DFT results

r2SCAN+rVV10 run on L12 TiCo₃ (Pm3̄m), -1.2% (111) biaxial strain (remark: doubtful) finished: net magnetic moment μ = 0.69 μ_B/atom